Calculated properties

ZnGa2GeAs4 (I-42m, #121)
functional: r²SCAN
K0: 71 GPa